(10-10)-oriented Cu<sub>2</sub>FeAlO<sub>4</sub> surface (P-3m1), 7.3 Å thick layer
functional: r2SCAN+rVV10
ionization potential: 4.90 eV